Computed values

At the HSE06 hybrid DFT level, neutral interstitial S in trigonal Nb6InS8 (P3, #143) (30-atom host supercell, chemical potentials taken from the elemental phases) (remark: doubtful: it includes the strain energy of another functional's geometry) shows a formation energy of 0.66 eV.
According to r²SCAN+D3(BJ)+SOC, neutral interstitial Te in rhombohedral Ti2SbTe2 (R-3m, #166) (35-atom host supercell, chemical potentials taken from the elemental phases) (remark: doubtful: it includes the strain energy of another functional's geometry) has a formation energy of 1.99 eV.